| compound | space group | theory | result |
|---|---|---|---|
| FeZr2P2 | C2/m | r²SCAN | ρλ figure of merit along the worst transport axis 78.5 ×10⁻¹⁶ Ω m² |
| ScGdCl6 | C2 | r2SCAN+rVV10 | electron density-of-states effective mass 24 mₑ; effective density of states in the conduction band at 300 K 2.9e+21 per cm³; separation between the lowest conduction band and the next one of the same spin 0.00 eV; absolute energy difference between the majority- and minority-spin conduction band edges 0.13 eV; m_h 1.9 mₑ; effective hole mass in the layer plane 4.9 mₑ |
| cubic perovskite MnPbO3 | - | HSE06 | computed electronic band gap 0.00 eV |
| SnZnNi | P4/nmm | r²SCAN | nearest-neighbour Ni–Zn distance 2.52 Å; nearest-neighbour Ni–Sn distance 2.64 Å |
| MgRb4As2 | R-3m | r2SCAN+rVV10 | EFG V_zz (Mg) -5.61 ×10²¹ V/m²; Mg-site field-gradient asymmetry parameter 0.00; magnitude of the Mg quadrupole coupling constant 27.0 MHz; Mg NQR frequency ν_NQR (highest line) 8.10 MHz; EFG V_zz (As) 3.30 ×10²¹ V/m²; As-site field-gradient asymmetry parameter 0.00 |
| GaPt3Y2Ge4 | P-4m2 | r²SCAN | DOS at the Fermi level (SOC included) 0.24 per eV per atom |
| Au3Cu2Pd2 | C2/m | r²SCAN | mean atomic volume 15.1 Å3/atom |
| SrFeBP2O10H2 | C2/c | r2SCAN+U | Neel temperature 33 K; magnetic transition temperature from mean-field theory (MFT) 64 K; Weiss temperature -64 K; total magnon bandwidth W_mag 6.6 meV; maximum magnon propagation speed 4.6 km s⁻¹; min. magnon speed 0.40 km s⁻¹ |
| V2Cu3PbO8Cl2 | Ibam | r²SCAN | hole effective mass along the b axis 0.70 mₑ; hole eff. mass (c direction) 4.0 mₑ; a-axis hole mass m_h,a 4.0 mₑ |
| Au2PtPd2 | R-3m | r²SCAN | DOS at the Fermi level (SOC included) 1.08 per eV per atom |
| Gd2VO8P | I-4m2 | r²SCAN | n(Gd 5d) per atom summed over filled states 1.1; centre of gravity of the occupied Gd 5d states with respect to the top of the valence band -2.94 eV; n(Gd 4f) per atom summed over filled states 7.1; centre of gravity of the occupied Gd 4f states with respect to the top of the valence band -2.11 eV; n(V 3d) per atom summed over filled states 2.9; centre of gravity of the occupied V 3d states with respect to the top of the valence band -3.37 eV |
| C15H13ClN2S | P-1 | r2SCAN+rVV10 | nearest-neighbour C–H distance 1.08 Å; nearest-neighbour C–N distance 1.34 Å; minimum C–C interatomic distance 1.37 Å; nearest-neighbour C–S distance 1.73 Å; nearest-neighbour C–Cl distance 1.74 Å |
| Ir2Ba2As2N | P-1 | r²SCAN | EFG V_zz (Ba) 6.40 ×10²¹ V/m²; Ba-site field-gradient asymmetry parameter 0.65; magnitude of the Ba quadrupole coupling constant 36.5 MHz; Ba NQR frequency ν_NQR (highest line) 19.5 MHz; EFG V_zz (As) -6.23 ×10²¹ V/m²; As-site field-gradient asymmetry parameter 0.53 |
| CuNiPtO4 | Imma | r2SCAN+U | n(O 2p) per atom summed over filled states 5.0; centre of gravity of the occupied O 2p states with respect to the top of the valence band -4.42 eV |
| SnCuAgF6 | P-31c | r²SCAN | EFG V_zz (Sn) 2.96 ×10²¹ V/m²; Sn-site field-gradient asymmetry parameter 0.00; EFG V_zz (F) 10.2 ×10²¹ V/m²; F-site field-gradient asymmetry parameter 0.60 |
| FeCuZn | Pbcm | r²SCAN | magnetization M 0.00 μB/atom |
| CsVN2 | Fd-3m | HSE06 | computed electronic band gap 1.26 eV |
| Cu2Ba2SbP | P-6m2 | r2SCAN+rVV10 | mean Bader charge on barium atoms 1.29 e; mean Bader charge on copper atoms -0.14 e; mean Bader charge on antimony atoms -0.98 e; mean Bader charge on phosphorus atoms -1.33 e |
| C13H12MnN8 | P-1 | r2SCAN+rVV10 shifted to the HSE06 gap | long-wavelength refractive index 1.91; high-frequency relative permittivity 3.65; refractive index at a wavelength of 589 nm 2.01; long-wavelength birefringence 0.444; 589 nm birefringence 0.623; absorption threshold for vertical transitions at α = 1 μm⁻¹ 2.02 eV |
| Sc4Ni3Pt2 | C2/m | r²SCAN | imaginary dielectric function ε_2 (interband only) at 0.5 eV 81; imaginary dielectric function ε_2 (interband only) at 0.75 eV 46; imaginary dielectric function ε_2 (interband only) at 1 eV 27; imaginary dielectric function ε_2 (interband only) at 1.25 eV 20; imaginary dielectric function ε_2 (interband only) at 1.5 eV 18; imaginary dielectric function ε_2 (interband only) at 2 eV 15 |
| VBa2Cl6 | P21/c | HSE06 | computed direct gap E_g^dir 4.41 eV |
| InPt4Pr | F-43m | r²SCAN | mean atomic volume 18.8 Å3/atom |
| Rb2Sm2PaTe6 | C2/m | r2SCAN+rVV10 | n(Te 5s) per atom summed over filled states 1.7; centre of gravity of the occupied Te 5s states with respect to the top of the valence band -10.76 eV; n(Te 5p) per atom summed over filled states 4.6; centre of gravity of the occupied Te 5p states with respect to the top of the valence band -2.37 eV |
| Pt5Rh4Co | Pmmm | r²SCAN | single-crystal elastic constant C11 432 GPa; single-crystal elastic constant C12 185 GPa; single-crystal elastic constant C13 152 GPa; single-crystal elastic constant C22 337 GPa; single-crystal elastic constant C23 202 GPa; single-crystal elastic constant C33 433 GPa |